First-principles data

r2SCAN+U gives PaFe₂LaO₈ (I4̄m2) a computed band gap Eg of 0.72 eV.